Calculated properties

Crystal; System; Functional; Remark; Result
2-atom Cu cluster on TiN(111) terminated by a complete O layer at the positions of the next N layer; unreacted with the surface; r2SCAN+rVV10; "this method missed its lab check; an idealized termination"; energy of the heaped or upright form less the flat-lying form 0.38 eV
MoO2Cl2 on Si(100)-(2×1) bearing a NH2–H pair on every dimer in the same-side (non-alternating) arrangement along the row; coverage 0.85 per nm², intact; r2SCAN+rVV10; at best metastable, as a reacted form is lower in r2SCAN+rVV10; "shortest bond from adsorbate Mo to surface N 2.35 Å; largest change in Mo-Cl bond length on adsorption 0.173 Å; largest change in Mo-O bond length on adsorption 0.034 Å"
amorphous In-Ga-Zn-O (In:Ga:Zn = 3:1:2); O atom (bonded to 1 In, 2 Ga and 1 Zn at 1.99 to 2.25 Å), defect-free, quenched sample 7; r²SCAN; "such values missed their lab check; a learned potential made the glass; the sign means little, as η is near 1"; "quadrupole coupling C_Q of ¹⁷O -3.20 MHz; field-gradient asymmetry η 0.98"
a-InGaZnO4 at a low density of 5.24 g/cm³; O atom (bonded to 2 In and 1 Zn at 1.97 to 2.14 Å), defect-free, quenched sample 3; HSE06 on r2SCAN geometries; "such values missed their lab check; a learned potential made the glass"; quadrupole coupling C_Q of ¹⁷O -3.87 MHz